## Mg-Au-Ag compound Mg2Au3Ag3 (space group Immm, orthorhombic), (100)-oriented surface, 9.6-Å-thick slab
PET-OMat-S (machine-learned potential) results
surface energy: 0.69 J/m²